Calculated properties

Formula & Space group & Theory & Calculated smallest direct gap [eV] \\
\hline
monoclinic RaIn$_{4}$Se$_{7}$ & Pc & DFT-HSE06 & 1.92 \\
tetragonal Y$_{2}$Si$_{2}$O$_{7}$ & P4$_{1}$2$_{1}$2 & DFT-r2SCAN & 5.91 \\
trigonal MgCoO$_{2}$ & P3m1 & DFT-HSE06 & 3.36 \\
monoclinic In$_{2}$Ti$_{5}$O$_{12}$ & C2/m & revTPSS & 1.85 \\